Simulation summary

compound & space group & method & result \\
\hline
triclinic Na$_2$AgSnCl$_8$ & P$\bar{1}$ & r²SCAN+rVV10 & electron effective mass m$_n$* (density of states) 11 mₑ; effective density of states in the conduction band at 300 K 8.8e+20 per cm³; splitting between the lowest CB and the next like-spin CB 1.70 eV; effective mass of a hole (m*$_h$) 22 mₑ; m*$_{DOS}$,h 13 mₑ; hole effective density of states (Nv) at 300 K 1.2e+21 per cm³ \\
Mn3In2Cl8 & C2/m & r²SCAN+U+rVV10 & electron effective mass m$_n$* (density of states) 7.2 mₑ; effective density of states in the conduction band at 300 K 4.8e+20 per cm³; splitting between the lowest CB and the next like-spin CB 0.00 eV; effective mass of a hole (m*$_h$) 2.7 mₑ; m*$_{DOS}$,h 3.7 mₑ; hole effective density of states (Nv) at 300 K 1.8e+20 per cm³ \\
cubic Ac$_4$Al$_3$VO$_{12}$ & Im$\bar{3}$m & r²SCAN+U & electron effective mass m$_n$* (density of states) 8.5 mₑ; effective density of states in the conduction band at 300 K 6.2e+20 per cm³; splitting between the lowest CB and the next like-spin CB 1.37 eV; E$_{CBM}$(opposite spin) − E$_{CBM}$ 1.12 eV; effective mass of a hole (m*$_h$) 16 mₑ; m*$_{DOS}$,h 15 mₑ \\
rhombohedral LiCa$_3$SbO$_6$ & R$\bar{3}$c & r²SCAN & electron effective mass m$_n$* (density of states) 0.46 mₑ; effective density of states in the conduction band at 300 K 7.9e+18 per cm³; energy difference between the first and second conduction bands 1.19 eV; effective mass of a hole (m*$_h$) 3.4 mₑ; m*$_{DOS}$,h 8.6 mₑ; hole effective density of states (Nv) at 300 K 6.4e+20 per cm³ \\